RbPbIBr2 (Cmc21) by r²SCAN (remark: doubtful) -> hole eff. mass (directional harmonic avg.) 0.792 mₑ